Simulation summary

r2SCAN+rVV10 predicts that an O dangling bond (backed by two Hf) with Cl in place of the O near the interface of amorphous HfO2 on monolayer WS2 (1.2 Å deep in a-HfO2, measured from interface 1) (remark: one site in one model; shallow levels aren't counted) has an energetically favored charge state across the whole bandgap of monolayer (ML) WS2 of 0.00 e.